Simulation summary

TiRhAs (F4̄3m, #216) by SevenNet-0 (machine-learned potential) => wavenumber of the lowest-lying optical phonon at the Brillouin zone centre (negative if imaginary) 151.4 cm^-1
NiAg₂Cu₄ (R3m, #160) by EAM (force field) => wavenumber of the lowest-lying optical phonon at the Brillouin zone centre (negative if imaginary) 37.41 cm^-1
Mg₆PtGa₂ (P6̄2m, #189) by PBEsol => wavenumber of the lowest-lying optical phonon at the Brillouin zone centre (negative if imaginary) 55.70 cm^-1
KHfO₃ (C2/c, #15) by SevenNet-l3i5 (machine-learned potential) => wavenumber of the lowest-lying optical phonon at the Brillouin zone centre (negative if imaginary) 38.10 cm^-1